DFT results

Task: estimate the DFT-r2SCAN result for Hf<sub>3</sub>ZrCrFeAl<sub>6</sub> [P3m1].
Answer: theoretical band gap 0.00 eV